{"compound": "wurtzite GaN alloyed with Zn and Zr at 8.33% and 8.33% of the cation sites, respectively", "system": "(0001) layer under equibiaxial strain of -2%, one Ga₄₀Zn₄Zr₄N₄₈ special quasi-random cell, domain-wall-free polarity inversion through the h-BN-like layered structure", "method": "HSE06 on r2SCAN+rVV10 geometries", "remark": "not checked against measurements", "switching barrier [meV per formula unit]": 545.7}
{"compound": "wurtzite AlN with Zn on 16.7% of the cation sites and Si on 16.7% of the cation sites", "system": "(0001) film at -1% biaxial strain, one quasi-random Al32Zn8Si8N48 cell, lowest unconstrained path found for polarization reversal in 48 formula units", "method": "LDA", "remark": "not checked against measurements", "switching barrier [meV per formula unit]": 96.3}
{"compound": "wurtzite GaN with Mg on 8.33% of the cation sites and Ta on 4.17% of the cation sites", "system": "stress-free, one quasi-random Ga42Mg4Ta2N48 cell, uniform polarization reversal through the layered hexagonal structure", "method": "r²SCAN", "remark": "not checked against measurements", "switching barrier [meV per formula unit]": 398.5, "energy of the reversed state relative to the start, with the dopants left in place [meV per formula unit]": 3.3, "spontaneous polarization (half the charge switched along c) [μC/cm²]": 130.2}
{"compound": "wurtzite-type AlN containing Hf at 6.25% of cation sites and charge-balancing cation vacancies at 2.08% of cation sites", "system": "(0001) film, in-plane biaxial strain 0%, a single quasi-random Al₄₄Hf₃N₄₈ configuration, best (lowest) unconstrained path found for reversing P in 48 f.u.", "method": "HSE06 on r2SCAN+rVV10 geometries", "remark": "not checked against measurements", "switching barrier [meV per formula unit]": 77.7}
{"compound": "wurtzite ZnO alloyed with Na and Al at 4.17% and 4.17% of the cation sites, respectively", "system": "stress-free, single Zn₄₄Na₂Al₂O₄₈ special quasirandom structure, lowest-barrier path found without constraints for polarization reversal in 48 formula units", "method": "r²SCAN", "remark": "not checked against measurements", "switching barrier [meV per formula unit]": 53.5}
{"compound": "wz-ZnO with a cation-site Ca concentration of 25%", "system": "(0001) film, in-plane biaxial strain -1%, a single quasi-random Zn₃₆Ca₁₂O₄₈ configuration, best (lowest) unconstrained path found for reversing P in 48 f.u.", "method": "r2SCAN+rVV10", "remark": "not checked against measurements", "switching barrier [meV per formula unit]": 48.2}
{"compound": "wz-ZnO with a cation-site Be concentration of 8.33%", "system": "(0001) layer under equibiaxial strain of -1%, one Zn₄₄Be₄O₄₈ special quasi-random cell, domain-wall-free polarity inversion through the h-BN-like layered structure", "method": "r2SCAN+rVV10", "remark": "not checked against measurements", "switching barrier [meV per formula unit]": 292.8, "energy of the reversed state relative to the start, with the dopants left in place [meV per formula unit]": 0.0, "spontaneous polarization (half the charge switched along c) [μC/cm²]": 92.3}
{"compound": "polar orthorhombic Hf₀.₅Zr₀.₅O₂ (No. 29) with 3.12% of the anions replaced by N and 1.56% of the O sites vacant to balance charge", "system": "(001) epitaxial film, biaxial strain of 0%, alloy modelled by one Hf₁₆Zr₁₆O₆₁N₂ SQS, spatially uniform switching where the spacer layers turn polar and the polar layers turn into spacers", "method": "LDA", "remark": "not checked against measurements", "switching barrier [meV per formula unit]": 64.4, "energy of the reversed state relative to the start, with the dopants left in place [meV per formula unit]": 36.6, "spontaneous polarization (half the charge switched along c) [μC/cm²]": 54.1}
{"compound": "polar o-Hf₀.₅Zr₀.₅O₂ co-doped on the cation sublattice with Ba (6.25%) and Ta (12.5%)", "system": "zero external stress, one special quasi-random Hf₁₃Zr₁₃Ta₄Ba₂O₆₄ cell, domain-wall-free switching with interchange of the spacer and polar layers", "method": "r²SCAN", "remark": "not checked against measurements; another path to the same state is lower", "switching barrier [meV per formula unit]": 34.0}
{"compound": "polar o-ZrO₂ co-doped on the cation sublattice with Y (6.25%) and Nb (6.25%)", "system": "ε = +2% (biaxial), (001) film, Zr₂₈Y₂Nb₂O₆₄ SQS supercell, uniform P reversal, oxygen moving across the cation planes via a Pbcm structure", "method": "r2SCAN+rVV10", "remark": "not checked against measurements", "switching barrier [meV per formula unit]": 135.0, "energy of the reversed state relative to the start, with the dopants left in place [meV per formula unit]": 0.6, "spontaneous polarization (half the charge switched along c) [μC/cm²]": 71.0}
{"compound": "polar o-Hf₀.₅Zr₀.₅O₂ co-doped on the cation sublattice with Y (9.38%) and V (9.38%)", "system": "stress-free, single Hf₁₃Zr₁₃Y₃V₃O₆₄ special quasirandom structure, lowest-barrier path found without constraints for polarization reversal in 32 formula units", "method": "r2SCAN+rVV10", "remark": "not checked against measurements; the polar phase is strongly distorted; the path passes a structure below both polar states", "switching barrier [meV per formula unit]": 15.2}
{"compound": "polar o-ZrO₂ co-doped on the cation sublattice with Ge (6.25%) and Sn (6.25%)", "system": "unstressed, one Zr₂₈Ge₂Sn₂O₆₄ SQS, uniform polarization inversion, polar → tetragonal → reversed polar", "method": "r²SCAN", "remark": "not checked against measurements", "switching barrier [meV per formula unit]": 17.3, "energy of the reversed state relative to the start, with the dopants left in place [meV per formula unit]": 9.7, "spontaneous polarization (half the charge switched along c) [μC/cm²]": 34.9}